## sodium tin sulfide (NaSnS$_{2}$) [No. 166], (21$\bar{3}$4)-oriented surface, top layer NaSnS$_{2}$, then NaSnS$_{2}$
r2SCAN results
specific surface energy: 0.15 J/m²

## Cr$_{0.75}$V$_{2.25}$Ge [No. 223], statistically disordered mixed crystal
r2SCAN results
E$_{f}$: -0.30 eV per atom